Calculated properties

O replacing C adjacent to a C-site vacancy (O$_{C}$–V$_{C}$) in 4H-carborundum (P6$_3$mc) was studied in r²SCAN, where its (4+/2+) CTL above the VBM equals -0.12 eV, its (2+/1+) CTL above the VBM equals 0.86 eV, its (1+/0) CTL above the VBM equals 1.31 eV and its (0/1-) CTL above the VBM equals 2.54 eV.